| Compound | Space group | Theory | Remark | E_form [eV/atom] |
|---|---|---|---|---|
| ZnLiKTe₂ | C2/m, no. 12 | r²SCAN | - | -0.99 |
| Al₂W₁₂MoNb | C2/m, no. 12 | HSE | - | 0.03 |
| TaCu2Al | P4/mmm | TM | doubtful: it includes the strain energy of another functional's geometry | -0.10 |
| VNbO₅ | P-1, no. 2 | DFT-LDA | doubtful: it includes the strain energy of another functional's geometry | -2.80 |
| Hf3S | I-4 | SevenNet-l3i5 (machine-learned potential) | doubtful | -0.74 |
| CaMg5Zn2 | Immm | GGA-PBEsol | - | -0.10 |
| InCdRbI₄Br₂ | C2, no. 5 | MACE-MPA-0+D3(BJ) (machine-learned potential) | - | -1.14 |
| ordered PbS₀.₅Se₀.₅ | P4/nmm, no. 129 | PET-OMat-S (machine-learned potential) | - | -0.55 |
| Ga₂In₃AsNSb₃ | P1, no. 1 | PBEsol+D3(BJ) | doubtful: it includes the strain energy of another functional's geometry | -0.06 |
| IrP₂ (iridium diphosphide) | P2₁/c, no. 14 | HSE | - | -0.91 |
| Ag₆GeSO₈ | I4₁/amd, no. 141 | GGA-PBEsol | - | -0.76 |
| AuHf₆As₂ | P-62m, no. 189 | SOGGA | doubtful: it includes the strain energy of another functional's geometry | -0.68 |